Calculated properties

[AM05] SnSiGe2 (C222), neutral Sn vacancy (site 2 of 2), 24-atom cell, from the pure elements (remark: doubtful: it includes the strain energy of another functional's geometry): defect formation energy = 2.48 eV
[r2SCAN meta-GGA] ZrTiTa2N4 (Pmm2, No. 25), Ta_Ti[0], 32 atoms per supercell, pure elements as reference: defect formation energy = 1.22 eV
[DFT-LDA] CaZn4Ge3 (P4/mmm, No. 123), Vac_Ge[0] (8-fold site), 32 atoms per supercell, pure elements as reference (remark: doubtful: it includes the strain energy of another functional's geometry): defect formation energy = 0.44 eV
[HSE06 hybrid DFT] Al2TaNbO8 (C2, No. 5), Vac_O[0] (site 1 of 4), 24 atoms per supercell, pure elements as reference (remark: doubtful: it includes the strain energy of another functional's geometry): defect formation energy = 5.61 eV
[DFT (PBEsol)] MgNi (P63/mmc), neutral Mg-on-Ni antisite, 36-atom cell, Ni-rich: defect formation energy = 1.00 eV
[r2SCAN meta-GGA] SnCo3Ge2 (P6/mmm, No. 191), Vac_Ge[0], 36 atoms per supercell, pure elements as reference: defect formation energy = 2.83 eV
[DFT (PBEsol)] Sc4As3Se (Pm-3m, No. 221), O_i[0], 32 atoms per supercell, pure elements as reference: defect formation energy = -2.05 eV
[r2SCAN+rVV10] Ba3Cr2S6 (R-3c, No. 167), Vac_Cr[0] (site 2 of 2), 44 atoms per supercell, pure elements as reference (remark: not the ground state; doubtful: it includes the strain energy of another functional's geometry): defect formation energy = 5.64 eV
[DFT (PBEsol)] Au7Bi (Fm-3m), neutral Au-on-Bi antisite, 32-atom cell, Au-rich: defect formation energy = -0.12 eV
[rVV10] TeSe2 (C2), neutral Se vacancy, 24-atom cell, Te-rich: defect formation energy = 1.06 eV
[DFT (PBEsol)] Yb2RuH6 (Fm-3m, No. 225), He_i[0], 36 atoms per supercell, pure elements as reference: defect formation energy = 1.05 eV
[DFT (PBEsol)] HfNbRh6 (P4/mmm, No. 123), Nb_Rh[0] (site 2 of 2), 32 atoms per supercell, pure elements as reference: defect formation energy = 0.88 eV
[r2SCAN+SOC] Rh2Ga5 (P-1), neutral Ga vacancy (9-fold site), 28-atom cell, Rh-rich (remark: doubtful: it includes the strain energy of another functional's geometry): defect formation energy = 0.97 eV
[PET-MAD-S 1.6 (machine-learned potential)] AuAg2 (I4/mmm), neutral Ag-on-Au antisite, 27-atom cell, Au-rich: defect formation energy = 0.11 eV
[r2SCAN meta-GGA] Al5P2Sb3 (Imm2), neutral H interstitial, 30-atom cell, from the pure elements: defect formation energy = 1.45 eV
[HSE06 hybrid DFT] Sc2GeSb2Te7 (P-3m1, No. 164), O_i[0], 36 atoms per supercell, pure elements as reference (remark: doubtful: it includes the strain energy of another functional's geometry): defect formation energy = -2.66 eV
[HSE06 hybrid DFT] Y6TaNbO14 (C2/m), neutral O vacancy (site 4 of 5), 44-atom cell, from the pure elements: defect formation energy = 6.79 eV
[DFT (PBEsol)] RuCoCu2Al6 (P3m1), neutral H interstitial, 30-atom cell, from the pure elements: defect formation energy = -0.09 eV
[r2SCAN meta-GGA] Sc4Ir3Ag (R-3m, No. 166), Ir_Ag[0], 32 atoms per supercell, pure elements as reference: defect formation energy = -1.44 eV
[r2SCAN meta-GGA] Cd4Hg4S5Te3 (Pm, No. 6), Vac_S[0] (site 4 of 5), 32 atoms per supercell, pure elements as reference: defect formation energy = 1.23 eV
[PET-OMat-S (machine-learned potential)] BaZnIn6 (P4/mmm, No. 123), Vac_In[0] (next to 5 In), 32 atoms per supercell, pure elements as reference: defect formation energy = 0.37 eV
[r2SCAN meta-GGA] Cu6TaVTe8 (P-4m2, No. 115), Va_Te[0] (next to 3 Cu and 1 V), 32 atoms per supercell, pure elements as reference (remark: doubtful: it includes the strain energy of another functional's geometry): defect formation energy = 3.26 eV
[HSE06 hybrid DFT] SnSi15 (P3m1, No. 156), Vac_Si[0] (site 2 of 15), Sn-rich case, periodic cell with 64 atoms (remark: doubtful: it includes the strain energy of another functional's geometry): defect formation energy = 1.17 eV
[r2SCAN meta-GGA] MgZn6Te7 (R3m, No. 160), Te_Zn[0] (site 6 of 6), 42 atoms per supercell, pure elements as reference: defect formation energy = 2.91 eV
[r2SCAN+D3(BJ)] ZrTi2SnSe8 (C2/m), neutral Se vacancy (next to 1 Sn, 1 Ti and 1 Zr), 36-atom cell, from the pure elements: defect formation energy = 1.31 eV
[PET-OMAD-S (machine-learned potential)] Ba2PtPdGa6 (R-3m, No. 166), Vac_Pd[0], 40 atoms per supercell, pure elements as reference: defect formation energy = 1.47 eV
[r2SCAN meta-GGA] ScGa4Al3N8 (Cm, No. 8), O_i[0], 32 atoms per supercell, pure elements as reference: defect formation energy = 0.34 eV
[DFT-LDA] In8Te3Se4S (P3m1, No. 156), Vac_In[0] (site 3 of 8), 48 atoms per supercell, pure elements as reference (remark: doubtful: it includes the strain energy of another functional's geometry): defect formation energy = 2.99 eV
[r2SCAN+SOC] W4Mo2C3 (Cm, No. 8), Mo_W[0] (site 3 of 3), 27 atoms per supercell, pure elements as reference: defect formation energy = -0.21 eV
[HSE06 hybrid DFT] La6SnBi (P4/mmm, No. 123), Bi_La[0] (next to 2 Bi, 8 La and 2 Sn), 32 atoms per supercell, pure elements as reference (remark: doubtful: it includes the strain energy of another functional's geometry): defect formation energy = -1.30 eV
[GAM] ZrTiAs2 (R3m, No. 160), Zr_As[0] (6-fold site), 28 atoms per supercell, pure elements as reference (remark: doubtful: it includes the strain energy of another functional's geometry): defect formation energy = 4.45 eV
[HSE06 hybrid DFT] CaH2ZnSiO5 (Cc), neutral Si vacancy, 40-atom cell, from the pure elements: defect formation energy = 13.48 eV